First-principles data

| compound | system | functional | remark | result |
|---|---|---|---|---|
| bare Ru(0001) | HfCl4 adsorbed on a full inhibitor layer of butylsilane (bound by SiH3(nBu) → SiC4H10* + H2; 6.3 per nm²), 1.57 nm² cell | rev-vdW-DF2//r2SCAN+rVV10 | not checked against measurements; the reference layer relaxed to a lower form | non-dissociative adsorption energy (negative if bound) -0.30 eV |
| OH-terminated amorphous HfO₂ (6.7 OH nm⁻²) | reaction O-H* + GaMe3 → O-GaMe2* + CH4 (GaMe3 = trimethylgallium) at a full inhibitor layer of (dimethylamino)trimethylsilane (bound by SiMe3(NMe2) + H* → SiC3H9* + C2H7N; 2.5 per nm²), less one molecule per cell,, 1.19 nm² surface unit cell | r2SCAN+rVV10 | one patch of a glass that a learned potential made | QTAIM charge of the reacting Ga atom at the transition state 1.48 e; QTAIM charge of the reacting C atom at the transition state -0.49 e |